Calculated properties

compound, space group, system, theory, remark, result
oxygen vacancy near the a-ZrO2/a-SiO2 interface, -, "1.2 Å into the amorphous ZrO2 from interface 1, total charge +1, reaction: H in the O vacancy → the vacancy + H on a nearby anion", HISS + transition-state theory with a kT/h prefactor, "one path at one site in one model; an end point may not be fully relaxed; more than one step, with one saddle converged; the products have a lower arrangement; not checked against measurements", "log10 k_−1 (k_−1 in s⁻¹, reverse step, ZPE-corrected) at 125 °C 10.8; log10 k_−1 (k_−1 in s⁻¹, reverse step, ZPE-corrected) at 400 °C 11.9"
monoclinic gallium sesquioxide, -, "Al atom occupying a Ga lattice site next to a Si atom occupying a Ga lattice site, net charge +1, at one Ga lattice position having 6 O atoms 1.94 to 2.07 Å away and another having 4 O atoms 1.84 to 1.87 Å away", DFT (r2SCAN), "such values missed their lab check, which had only other elements", "initial-state Ga 2p BE shift vs. pristine bulk (one atom, 2.9 Å from defect center) 0.43 eV; initial-state Ga 2p core-level binding energy shift relative to the pristine crystal, averaged over 2 atoms at 3.4 Å from the defect center (lower value of 2 inequivalent site types at that distance) 0.29 eV; initial-state ΔEB(Ga 2p) w.r.t. perfect crystal (avg. of 2 atoms at r = 3.4 Å from defect center, higher-valued of 2 site types at this r) 0.54 eV; initial-state Ga 2p core-level shift (CLS) in binding energy vs. pristine bulk, mean over 2 atoms 4.8 Å from the defect centre 0.47 eV"
amorphous Ta2O5 with 4.7 OH per nm², -, "reaction O-H* + O-Hf(NMe2)3* → (O)2Hf(NMe2)2* + HNMe2 (later ligand exchange; following O-H* + Hf(NMe2)4 → O-Hf(NMe2)3* + HNMe2; the grafted Hf is bonded to one O and one OH of the surface), 1.27 nm² cell", transition-state theory on r²SCAN+rVV10, this method missed its lab check on barriers; one patch of a glass that a learned potential made; the products lie above the transition state, "log k (base 10, s⁻¹) relative to the beginning of the reaction pathway, T = 100 °C 3.7; log k (base 10, s⁻¹) relative to the beginning of the reaction pathway, T = 200 °C 5.6; log k (base 10, s⁻¹) relative to the beginning of the reaction pathway, T = 300 °C 6.8; log k (base 10, s⁻¹) relative to the beginning of the reaction pathway, T = 400 °C 7.7"
antipolar Pbca phase of HfO2 with 6.25% Ti substitution on the cation sublattice, -, "epitaxially strained to the (111) plane of the polar phase at +1% biaxial strain, in its own lowest-energy orientation, single Hf30Ti2O64 SQS", DFT (r2SCAN), not checked against measurements, ΔE relative to the polar Pca2_1 film -2.6 meV per formula unit
(001)-oriented polar orthorhombic Hf0.5Zr0.5O2 (space group Pca2_1) between short-circuited titanium-terminated TiN(111) electrodes, -, "8 cation planes thick, ordered alloy, at +2% biaxial strain, rock-salt TiN strained to fit the film, abrupt single-domain model, polarization counted from cubic fluorite", TASK on r²SCAN+rVV10 geometries, "the same calculation in r2SCAN+rVV10 missed its lab check; a band edge is near the Fermi level in r2SCAN+rVV10, so carriers may spill into the film; includes any change in the interface's bonding", ΔΦB for electrons (P away from electrode − P toward electrode) 0.77 eV
the gas-phase reaction SnEt4 → SnHEt3 + C2H4, -, -, transition-state theory on CCSD(T)//PBE0-D3(BJ), not checked against measurements, log10[k∞(200 °C)/s⁻¹] -22.2; log10[k∞(300 °C)/s⁻¹] -15.9; log10[k∞(400 °C)/s⁻¹] -11.4
Mo(110) with one threefold-site O atom per two top-layer Mo atoms (2×1 periodicity), -, "surface O atom (bonded to 3 Mo, and to Si of the adsorbate; 0.3 Å above the adsorbate-free surface's top heavy atom; one of 2 alike) beside reacted SiH2I2 (split into SiH2 (on O) and 2 × I (on Mo)), areal coverage of 0.89 per square nanometer", PBEsol ΔSCF on r²SCAN+rVV10 geometries, "its lab check passed, but had no case like this; other products may be lower", O 1s XPS peak position on a Fermi-referenced binding-energy scale calibrated with one measured line 531.70 eV
benzene adsorbed on bare Rh(111), -, "molecular adsorption, coverage 1.01 nm⁻²", r²SCAN+rVV10, -, net QTAIM charge of the adsorbate -0.16 e; ΔΦ -1.04 eV
H interstitial in 4:1:1 (In:Ga:Zn) amorphous In-Ga-Zn oxide, -, -, DD-PBE0, "a learned potential made the glass; the activation energy is too high, to judge by measurements", "std. dev. over samples of the long-range hopping barrier from the deepest site, charge +1 0.23 eV"
the third transition state in the aqueous cleavage of the Si-N bond of Si(OH)3-NHSiF3 (a cluster model of silicon nitride) by HF2⁻, -, "3 further explicit waters, etchant at 1 mol/L, associative path; at this point: 2 H transfers", ωB97M-V/SMD//B3LYP-D4, -, Si-N Wiberg bond order (bond to the leaving group) 0.45; intrinsic atomic orbital partial charge on the central silicon atom 1.90 e; charge of the departing N atom in the intrinsic atomic orbital basis -1.10 e
"Si0.5Ge0.5(100)-(2×1), with one H on each dimer atom", -, "C atom (in C3H7O; bonded to H, O and 2 C) of reacted acetone (turned into C3H7O (with H from the slab, on Si)), coverage 0.82 per nm²", PBEsol ΔSCF on r²SCAN+rVV10 geometries, not checked against measurements; one random arrangement of the alloy; other products may be lower, core-level C 1s binding-energy shift (relative to C bonded to O and 2 C in gaseous acetone) -2.79 eV
"adsorbed ZrF4 on alpha-cristobalite SiO2(101), 4.9 single SiOH/nm²", -, "molecular adsorption, coverage 0.61 nm⁻²", r²SCAN+rVV10, -, deformation energy of the substrate 0.43 eV; adsorbate preparation energy 0.62 eV; adsorbate-surface interaction energy E_int at the adsorbed geometry -2.66 eV; nonlocal dispersion component of E_ads -0.23 eV; change in zero-point vibrational energy on adsorption 0.03 eV; top harmonic vibrational wavenumber of the adsorbate 691 cm^-1
the gas-phase dissociative electron attachment e⁻ + ZnMe(NHMe) → ZnMe⁻ + NHMe, -, -, CCSD(T)//ωB97X-D3(BJ), not checked against measurements, thermochemical onset at 0 K 2.57 eV
CH3NHCH2CH2(a) → CH3NHCH2CH(a) + H(a) on NiSi(111)-Ni/Si, -, -, RPBE//rev-vdW-DF2, -, transition-state energy relative to the adsorbed reactant 1.71 eV
dissociative attachment process e + ZrCl(NH2)2 → Cl⁻ + Zr(NH2)2 in the gas phase, -, -, PBE0-D3(BJ)//ωB97X-D3(BJ), not checked against measurements; a ground state's spin is unsure, thermochemical onset at 0 K 1.96 eV
pristine rutile SnO2(110) after substitution of 2 Cl for each of 2.3 O/nm², -, surface unit cell of 1.29 nm², r²SCAN+rVV10, sensitive to the slab's thickness, "ΔV_vac relative to the unmodified surface, referenced to the bulk-like potential in the slab interior 0.36 eV"
diamond cubic elemental silicon, Fd-3m, "substitutional Ti, net magnetization 0 μB (q = 0), 1 μB (q = -1)", r²SCAN + one-dimensional multiphonon theory with HSE06 coupling, "one charge would lose its carrier to a band; other routes probably dominate; such values missed their lab check badly, and real capture can be far faster", "direct multiphonon electron capture cross-section at 300 K, charge state 0 1e-17 cm²"
gallium monoarsenide, F-43m, "ordered alloy with Be substituting for 1 of 8 Ga atoms, cell formula Ga7BeAs8, SG F-43m, charge 0, shear plane (111), shear direction [11-2], other σij = 0", DFT (r2SCAN), -, true shear stress at a shear strain of 1.4% 0.46 GPa; true shear stress at a shear strain of 3.5% 1.11 GPa; true shear stress at a shear strain of 7% 2.11 GPa; true shear stress at a shear strain of 10.5% 3.05 GPa; true shear stress at a shear strain of 14% 3.88 GPa; true shear stress at a shear strain of 17.5% 4.59 GPa
wurtzite GaN with 41.7% Sc on the cation sublattice, -, "(0001) film, in-plane biaxial strain -2%, a single quasi-random Ga28Sc20N48 configuration", DFT (r2SCAN), not checked against measurements, thickness coupling coefficient kt² 4.3 %
surface reaction CH3C(CH3)OH_ads → CH3C(CH2)OH_ads + H_ads on single-crystal Ir(111), -, -, harmonic transition-state theory on RPBE//rev-vdW-DF2, -, "200 °C forward rate constant, log10(k/s⁻¹) 7.6; 300 °C forward rate constant, log10(k/s⁻¹) 8.5; 400 °C forward rate constant, log10(k/s⁻¹) 9.1; log10 of the site-normalized backward rate constant in s⁻¹ at unit coverages, 300 °C 6.2"
C6H6-covered Si/Ti-terminated C54-TiSi2(131) (a < b < c setting), -, 1.11 nm² surface supercell, rev-vdW-DF2, not checked against measurements, mean adsorption energy per adsorbate at 0.9 per nm² (negative values mean binding) -1.46 eV; mean adsorption energy per adsorbate at 1.8 per nm² (negative values mean binding) -1.13 eV; mean adsorption energy per adsorbate at 2.7 per nm² (negative values mean binding) -0.99 eV
amorphous In-Ga-Zn-O (In:Ga:Zn = 10:1:1), -, "O atom (bonded to 3 In and 1 Zn; 3.50 Å from the defect) at interstitial H (charge -1; as H on metal; nearest metals In at 1.8 Å, In at 2.7 Å, In at 2.7 Å, In at 3.1 Å and In at 3.1 Å)", LAK on r²SCAN geometries, such values missed their lab check; a learned potential made the glass; usually not the lowest form at this charge, ¹⁷O quadrupolar coupling constant C_Q -2.00 MHz
the reactant complex of the gas-phase ligand exchange CuCl + Si2H6 → CuH + SiH3SiH2Cl, -, singlet, PBE0-D3(BJ)//ωB97X-D3(BJ), not checked against measurements, H − H(separated reactants) at 298 K -112.9 kJ mol⁻¹
cubic zinc-blende GaN with 12.5% of the cations substituted by Mg and 12.5% by Hf, -, "σ = 0, single SQS configuration, Ga36Mg6Hf6N48", DFT (PBEsol), not checked against measurements, E − Ewz 12.9 meV per formula unit
"Ga–I pair (neutral atoms, isolated)", -, "lowest state found, V(r)/(Z_1Z_2e²/4πε_0r)", scalar-relativistic r²SCAN, not checked against measurements, Coulomb screening function at an internuclear distance of 2.2 Å -0.000272
unsupported 8-cation-layer (011) slab cleaved from ferroelectric o-ZrO2 (Pca21), -, "polar c axis, 1×2 supercell, 1 OH⁻ adsorbed on the positive surface and as many H⁺ on the negative surface per 76 Å² cell", r²SCAN+rVV10, not checked against measurements; sensitive to the arrangement of H; the k-mesh can miss a band edge, "χ (bulk CBM, P⁺ surface) 2.25 eV; χ (bulk CBM, P⁻ surface) 2.34 eV"
CH3C(O)OOH + SiH3(GeH3) reaction yielding CH3COOH + SiH3(OGeH3) in water, -, "1 M in pure H2O, no dissociation, no explicit solvent waters", LC-ωPBE-D3(BJ)/SMD//B3LYP-D4, checked against only a few measurements, free-energy change ΔG from reactants to products at 25 °C -424.8 kJ mol⁻¹
amorphous In-Ga-Zn-O (In:Ga:Zn = 2:1:1), -, "O atom (bonded to 3 In and 1 Ga; to 2 In, 1 Ga and 1 Zn without the defect; 2.79 Å from the defect) at an O vacancy holding two H (charge 0; as two H on metals; the missing O was bonded to 1 In, 1 Ga and 1 Zn; nearest metals Zn at 1.5 Å, Ga at 2.0 Å, In at 2.2 Å, Ga at 2.8 Å and Zn at 3.7 Å)", DFT (r2SCAN), such values missed their lab check; a learned potential made the glass, ¹⁷O quadrupolar coupling constant C_Q 4.97 MHz; electric-field-gradient (EFG) asymmetry η 0.68
ferromagnetic Co(0001) slab with one Hf-for-Co substitution 1.9 Å below the surface, -, -, RPBE on rescaled rev-vdW-DF2 geometries, the same calculation in rev-vdW-DF2 missed its lab check on pure metals, "E_sub (Hf from Hf(s), Co to FM Co(s)) -0.01 eV; segregation energy ΔE_seg referenced to a like site 4.0 Å beneath the surface (negative values favour this site) -0.07 eV"
wurtzite beryllium monoxide, -, "Zn atom occupying a Be lattice site, q = -2", hybrid DFT (HSE06), -, d(Zn–O) for the 2 closest O atoms 1.95 Å; Zn–O stretching force constant for the 2 nearest O neighbors 8.8 eV/Å²; Zn–O distance (3rd nearest O atom) 2.04 Å; k_stretch(Zn–O) for the 3rd nearest O 5.7 eV/Å²; minimum zinc–beryllium separation r_min 2.11 Å; k_stretch(Zn–Be) for the nearest Be 7.6 eV/Å²
otherwise H-terminated Si(001)-(2×1), -, "reaction SiH2Cl2(g) → SiH2Cl* + Cl* (dissociative adsorption; SiH2Cl goes to the As atom and Cl to the Si atom) at the two atoms of one dimer (bare Si and bare As), surface cell area 2.36 nm²", r²SCAN+rVV10, not checked against measurements, reactant adsorption energy (negative if bound) -0.31 eV; reaction energy from separated reactants to product -0.36 eV
the gas-phase dissociative ionization e⁻ + CH2=CMeCOOMe → CH3C(CH2)C(O)OCH2 + H⁺ + 2 e⁻, -, parent molecule: methyl methacrylate, CCSD(T)//ωB97X-D3(BJ), a structure keeps a stray imaginary mode, thermochemical onset at 0 K 17.81 eV